Simulation summary

According to r2SCAN, NbRuSi [Pnma] has a formation enthalpy of -0.73 eV per atom.